Calculated properties

[MACE-MPA-0 (machine-learned potential)] Mg5Pd3 [Cmmm]: lowest q = 0 optical phonon frequency ν_opt (minus sign if imaginary) = 67.90 cm-1
[MACE-MPA-0 (machine-learned potential)] Pr2HfN2S2 [I4/mmm]: lowest q = 0 optical phonon frequency ν_opt (minus sign if imaginary) = 63.76 cm-1
[PET-OMAD-S (machine-learned potential)] GePb11 [P31m]: lowest q = 0 optical phonon frequency ν_opt (minus sign if imaginary) = 12.03 cm-1
[HSE06] Ru2CuNiAl4 [P4mm]: lowest q = 0 optical phonon frequency ν_opt (minus sign if imaginary) = 98.37 cm-1
[EAM (force field)] TaMoPt8 [Cmmm]: lowest q = 0 optical phonon frequency ν_opt (minus sign if imaginary) = 54.55 cm-1
[HSE06] BaAuGa2 [Cmcm]: lowest q = 0 optical phonon frequency ν_opt (minus sign if imaginary) = 50.86 cm-1
[rVV10] FeSn2C6P6 [P-31m]: lowest q = 0 optical phonon frequency ν_opt (minus sign if imaginary) = 19.20 cm-1
[PBEsol] YGaBr6 [Fm-3m]: lowest q = 0 optical phonon frequency ν_opt (minus sign if imaginary) = -43.98 cm-1
[MACE-MPA-0 (machine-learned potential)] IrCo2PtAl4 [R-3m]: lowest q = 0 optical phonon frequency ν_opt (minus sign if imaginary) = 81.99 cm-1
[PET-MAD-S 1.6 (machine-learned potential)] Hf3Zr2TiAu6 [Cmm2]: lowest q = 0 optical phonon frequency ν_opt (minus sign if imaginary) = 51.79 cm-1
[PET-OMat-S (machine-learned potential)] LiY2Cu2 [P4/mbm]: lowest q = 0 optical phonon frequency ν_opt (minus sign if imaginary) = 53.57 cm-1
[SevenNet-l3i5 (machine-learned potential)] In2TiFCl4 [P4/mmm]: lowest q = 0 optical phonon frequency ν_opt (minus sign if imaginary) = 29.28 cm-1
[SevenNet-0 (machine-learned potential)] GdTaS4 [C2/c]: lowest q = 0 optical phonon frequency ν_opt (minus sign if imaginary) = 52.31 cm-1
[EAM (force field)] TaW2Ag [Fm-3m]: lowest q = 0 optical phonon frequency ν_opt (minus sign if imaginary) = 138.6 cm-1
[PBEsol] Ca2Cu2ZnO2S2 [I4/mmm]: lowest q = 0 optical phonon frequency ν_opt (minus sign if imaginary) = 66.96 cm-1
[HSE06] Nb2CSb MAX phase: lowest q = 0 optical phonon frequency ν_opt (minus sign if imaginary) = 92.78 cm-1
[PET-OMAD-S (machine-learned potential)] Cu3AsS4 [I-42m]: lowest q = 0 optical phonon frequency ν_opt (minus sign if imaginary) = 71.92 cm-1
[MACE-MPA-0 (machine-learned potential)] Ca2TiBiO6 [R3]: lowest q = 0 optical phonon frequency ν_opt (minus sign if imaginary) = 139.1 cm-1
[PET-OMAD-S (machine-learned potential)] Na2GaH5 [P4/mmm]: lowest q = 0 optical phonon frequency ν_opt (minus sign if imaginary) = -239.2 cm-1
[PET-OMat-S (machine-learned potential)] CuPd3Au2Sn8 [Pm]: lowest q = 0 optical phonon frequency ν_opt (minus sign if imaginary) = 27.04 cm-1
[BEEF-vdW] InGa3AsBi3 [Amm2]: lowest q = 0 optical phonon frequency ν_opt (minus sign if imaginary) = 15.57 cm-1
[MACE-MPA-0 (machine-learned potential)] ScAuGa [P-6m2]: lowest q = 0 optical phonon frequency ν_opt (minus sign if imaginary) = 72.05 cm-1
[MACE-MPA-0 (machine-learned potential)] Co2Pd7 [P-31m]: lowest q = 0 optical phonon frequency ν_opt (minus sign if imaginary) = 74.12 cm-1
[PET-OMat-S (machine-learned potential)] Pd2Sn [P63/mmc]: lowest q = 0 optical phonon frequency ν_opt (minus sign if imaginary) = 49.62 cm-1
[HSE06+D3(BJ)] C20H18F2N2O4 [P-1], at 0.5 GPa (remark: doubtful: the cell isn't fully relaxed): lowest q = 0 optical phonon frequency ν_opt (minus sign if imaginary) = 43.70 cm-1
[PET-OMat-S (machine-learned potential)] TiNbBi [P4/nmm]: lowest q = 0 optical phonon frequency ν_opt (minus sign if imaginary) = 70.12 cm-1
[PBEsol] Ga2AlSb2P [Imm2]: lowest q = 0 optical phonon frequency ν_opt (minus sign if imaginary) = 52.67 cm-1
[HSE06] Pt6NiBi [P4/mmm] (remark: doubtful: the run may have ended in a false, metastable or unconverged electronic or spin state): lowest q = 0 optical phonon frequency ν_opt (minus sign if imaginary) = -163.2 cm-1
[MACE-MPA-0 (machine-learned potential)] BaAuZn2Ge [I4mm]: lowest q = 0 optical phonon frequency ν_opt (minus sign if imaginary) = 58.53 cm-1
[r2SCAN] Fe2AsTe [P63/mmc] (remark: doubtful: it relaxed to a cell whose proportions differ from the given one's by over 8%): lowest q = 0 optical phonon frequency ν_opt (minus sign if imaginary) = -284.7 cm-1
[PBEsol] Nb3Ru5Ni4 [Pmmm]: lowest q = 0 optical phonon frequency ν_opt (minus sign if imaginary) = 104.8 cm-1
[PET-OMat-S (machine-learned potential)] VCu2Ge [I4/mmm]: lowest q = 0 optical phonon frequency ν_opt (minus sign if imaginary) = 98.34 cm-1